Computed values

clean tungsten (110) surface, reaction [C5H4N]* + Hf(MeCp)2Me(OMe) → Me* + [C5H4N]Hf(MeCp)2(OMe)* (Hf(MeCp)2Me(OMe) = methoxo(methyl)bis(methylcyclopentadienyl)hafnium) at a full inhibitor layer of pyridine (bound by pyridine → C5H4N* + ½ H2; 4.7 per nm²), surface cell area 1.48 nm², p = 10 Pa by transition-state theory on optB88-vdW//r²SCAN+rVV10 (remark: not checked against measurements; from a constrained structure, not a true saddle; the final products' energy is unknown; with estimated vibrations) → common logarithm of the net per-site reaction rate in s⁻¹ at 150 °C, competition from other reactions ignored -47.1, common logarithm of the net per-site reaction rate in s⁻¹ at 250 °C, competition from other reactions ignored -39.1, common logarithm of the net per-site reaction rate in s⁻¹ at 350 °C, competition from other reactions ignored -33.6
gaseous LaCl2(NH2) by PBE0-D3(BJ) → d(La-Cl), centre to ligand 2.612 Å, d(La-N), centre to ligand 2.211 Å, q_IAO of the central La 1.22 e, net atomic charge of the central lanthanum atom by Bader partitioning 2.10 e
gaseous Mo(CO)4(N2), name: tetracarbonyl(dinitrogen)molybdenum by B2GP-PLYP-D3(BJ)//ωB97X-D3(BJ) → first vertical ionization energy 8.40 eV
gaseous TaO2F, name: fluorodioxotantalum by ωB97M-V//ωB97X-D3(BJ) → Ta 5d component of the MO hosting the attached electron after geometry relaxation of the anion 43 %, Ta 6s component of the MO hosting the attached electron after geometry relaxation of the anion 42 %, excess-electron orbital weight outside the occupied free-atom shells (relaxed anion) 10 %, √⟨r²⟩ of the excess-electron orbital at the anion's equilibrium structure 1.6 Å
a-Al₂O₃ (7.2 OH/nm²), reaction Mo(MeCp)(CO)2(NO) → Mo(MeCp)(CO)(NO)* + CO (Mo(MeCp)(CO)2(NO) = dicarbonyl(methylcyclopentadienyl)(nitrosyl)molybdenum) at a full inhibitor layer of (dimethylamino)trimethylsilane (bound by SiMe3(NMe2) + H* → SiC3H9* + C2H7N; 2.7 per nm²), less one molecule per cell,, 1.11 nm² supercell by ωB97M-V//r²SCAN+rVV10 (remark: not checked against measurements; one patch of a glass that a learned potential made; the slab has a lower form) → energy of the adsorbed products relative to the separated reactants -1.15 eV, reaction energy including product desorption, relative to the separated reactants -0.75 eV
dissociative electron attachment to gas-phase CH₂FCl yielding CH₂F⁻ + Cl by r²SCAN-D4//ωB97X-D3(BJ) (remark: not checked against measurements) → minimum energy thermochemically required for the reaction at 0 K 3.48 eV
HfO₂(-111) (monoclinic, fluorinated surface, 18.3 F/nm²), reaction Hf(hfac)3* + F* → Hf vacancy + HfF(hfac)3(g) at a top Hf atom (originally bonded to already come out onto the surface, 6.3 Å from its site, and has 6 F), reconstructed surface, 1.31 nm² cell by r²SCAN+rVV10 (remark: not checked against measurements; crowded by its periodic images; the surface has many rebuilt forms, and lower ones may exist; the surface is metastable, as it has a lower form) → energy change on desorption of the etch product 3.38 eV
RuH₂(PF₃)₂* ⟶ RuH(PF₃)₂* + H* dissociation on the mixed Ru/Si-terminated (110) facet of RuSi (CsCl type) by rev-vdW-DF2 (remark: this method missed its lab check) → activation energy from the adsorbed reactant 0.37 eV